Simulation summary

At the LDA level, Br_Se (next to 1 Ag and 3 Cr) in tetragonal chromium silver zinc selenide Cr4AgZnSe8 in I-4m2, #119 (substituted fraction x = 1/16) shows a D(E) averaged from about 0.4 eV below to about 0.4 eV above E_F of 0.289 states/eV per atom, a spin polarization ratio near the Fermi energy of 76.05 %, a total magnetization of the cell of 23.04 Bohr magnetons and a largest single-site spin moment (m_max) of 3.319 Bohr magnetons.

At the GGA-PBEsol level, Li_Pd in MnP-type PdSi (substituted fraction x = 1/16) shows a D(E) averaged from about 0.4 eV below to about 0.4 eV above E_F of 0.280 states/eV per atom.

At the GGA-PBEsol level, neutral Te_Ti in triclinic thallium copper titanium telluride TlCuTiTe3 in P-1, #2 (36-atom host supercell) shows a D(E) averaged from about 0.4 eV below to about 0.4 eV above E_F of 0.342 states/eV per atom.

At the AM05 level, Ni substituting for Pt in Y3Pt2AuZn3 in P31m (1 in 6) shows a D(E) averaged from about 0.4 eV below to about 0.4 eV above E_F of 0.657 states/eV per atom.